Calculated properties

When an isolated pair of neutral F and As atoms (lowest electronic state found, head-on collision, by centre-of-mass energy) is calculated with scalar-relativistic CCSD(T) (remark: not checked against measurements), the internuclear separation at closest approach for E = 1000 eV is 0.4193 angstrom.
We ran transition-state theory on r2SCAN+rVV10 on tricarbonyl(1,3-cyclohexadiene)ruthenium adsorbed on a full inhibitor layer of acetylacetone (enol) (bound by Hacac → C5H7O2* + ½ H2; 2.5 per nm²), less one molecule per cell, on bare Ru(0001) (1.57 nm² cell, gas at 10 Pa) (remark: not checked against measurements; with estimated vibrations) and found that its log10 of the equilibrium fractional coverage of the molecular (non-dissociated) precursor state at 250 °C, ignoring its reactions is 0.0.
When HfO2 in the tetragonal P42/nmc phase with 6.25% cerium substitution on the cation sublattice (polar-phase (001) in-plane lattice, ε∥ = -3%, this phase in its lowest-energy epitaxial orientation, single quasirandom Hf30Ce2O64 supercell) is calculated with r2SCAN+rVV10 (remark: this method missed its lab check), the ΔE relative to the polar Pca2_1 film is 32.1 meV per formula unit.
We ran ωB97X-D3(BJ) on gaseous MoCl(CO)2⁺ (triplet, cation of: dicarbonylchloromolybdenum) (remark: a ground state's spin is unsure) and found that its d(Mo–Cl) is 2.190 angstrom, its r(Mo-C) (center to ligand) is 2.011 angstrom, its C–Mo–C valence angle is 89 degrees and its θ_C-Mo-Cl is 98 degrees.
We ran r2SCAN + a Boltzmann size-effect model on hexagonal LiPt [No. 187] (J ⟂ [0001] within the (11-20) surface plane, single crystal, Fuchs-Sondheimer-type diffuse surfaces with p = 0) (remark: not checked against measurements; its bulk resistivity comes from a calculation that missed its lab check) and found that its 295 K resistivity of a 5 nm-thick film is 12.8 micro-ohm cm, its 295 K resistivity of a 10 nm-thick film is 8.05 micro-ohm cm and its 295 K resistivity of a 20 nm-thick film is 5.56 micro-ohm cm.
We ran RPBE//rev-vdW-DF2 on the decomposition of surface-bound CoH(PF3)4 to surface-bound CoH(PF3)3 and PF3 on silicon-terminated CoSi2(111) and found that its energy of the activated complex relative to the reactant in the gas phase is 2.07 eV.
When Si–Cl bond rupture in liquid water by H2O attack on Si(SiH3)3–Cl (a model cluster for halogen-etched Si) (extra explicit H2O: 3, medium: pure water, mechanism: associative) is calculated with ωB97M-V/SMD//B3LYP-D4 (remark: this method missed its lab check), the gas-phase electronic energy term in the Gibbs free energy barrier ΔG‡ at 25 °C is 41.4 kJ/mol, the continuum solvation term of the activation Gibbs energy ΔG‡ at 25 °C is -62.1 kJ/mol, the vibrational zero-point term in the activation Gibbs energy at T = 25 °C is 0.3 kJ/mol, the thermal enthalpy part of the Gibbs energy barrier at 25 °C is 0.0 kJ/mol and the entropic barrier −TΔS‡ at 25 °C is 45.3 kJ/mol.
We ran HSE on interstitial C near the interface of SiO2 on 4H-SiC(11-20) (2.2 Å into the amorphous SiO2 from interface 1, bonded to 1 O + 1 Si at charge +2, bonded to 1 O + 2 Si at charge -2) (remark: one site in one model; one charge is only metastable; includes a wider rearrangement of the stack; this method missed its lab check; includes rebonding) and found that its E_vert(-1 → 0) − EV in 4H-SiC is 1.74 eV, its structural relaxation energy after vertical charging, q = -1 to q = 0 is 1.80 eV and its ΔQ = (Σ mi ΔR_i²)^½ between charge states 0 and -1 is 6.3 amu^½ Å.